Computed values

Calculations on ScBa2BiO6 [Fm-3m, no. 225] (P4/mmm ordering, 100% unlike pairs) with HSEsol yield a computed Eg of 3.3 eV.
Calculations on MgLaScO4 [I4mm, no. 107] with PBE yield a computed Eg of 2.7 eV.
Calculations on an atomically thin sheet of ordered Sn0.5Ge0.5O with WC yield a computed Eg of 2.9 eV.
With r2SCAN, we obtain for NaFeO2 [R-3m] (-0.8% uniaxial strain along [0001]) a computed Eg of 0.2 eV.